Simulation summary

1. amorphous 3:1:2 indium-gallium-zinc oxide, O atom (bonded to 2 In, 1 Ga and 1 Zn; 3.41 Å from the defect) at two interstitial H from a split H2 (charge 0; as one H on metal and a hydroxyl; the metals nearest to either H are Zn at 1.6 Å, Zn at 1.9 Å, Ga at 2.3 Å, Zn at 2.5 Å and In at 2.7 Å): HSE06 on r2SCAN geometries (remark: such values missed their lab check; a learned potential made the glass; includes a lasting rearrangement of the glass) quadrupole coupling C_Q of ¹⁷O 3.36 MHz
2. amorphous 1:3:6 indium-gallium-zinc oxide, Zn atom (with a share of the trapped electrons; neighbours O at 2.02, 2.02 and 2.08 Å; nearest metal Ga at 2.46 Å; 1.74 Å from the defect) at an O vacancy (charge 0; the missing O was bonded to 1 Ga and 3 Zn; nearest metals Ga at 1.4 Å, Zn at 1.7 Å, Zn at 1.8 Å, Zn at 2.5 Å and Zn at 3.5 Å): DFT-r2SCAN (remark: such values missed their lab check; a learned potential made the glass) quadrupole coupling C_Q of ⁶⁷Zn 23.7 MHz, field-gradient asymmetry η 0.42
3. (0001) face of hexagonal-phase La2O3 after hydroxylation, with OH at an areal density of 10.0 nm⁻², Ti atom (in C4H12N2Ti; bonded to 2 N, and to 2 O of the surface) of the adsorbed product of the step O-H* + O-Ti(NMe2)3* → (O)2Ti(NMe2)2* + HNMe2 (earlier: Ti(NMe2)4 binds at O-H and loses NMe2 as HNMe2), coverage 0.83 × 10¹⁴ cm⁻²: HSE06 ΔSCF on r2SCAN+rVV10 geometries (remark: its lab check passed, but had no case like this; one of several forms of this termination; the surface is metastable, as it has a lower form; its calibration, in a metal, may not carry over; the product may have lower forms; a little less sure, as it converged slowly; less sure for a transition metal in a compound) core-level Ti 2p3/2 binding energy (from the vacuum level of the adsorbate-free surface, calibrated to one measured line) 459.64 eV
4. one Pb atom on free-standing monolayer 1T-HfS2 with one S vacancy in the upper face, where it lands from above: r2SCAN+rVV10 (remark: this method missed its lab check) height above the sheet's mid-plane 2.55 Å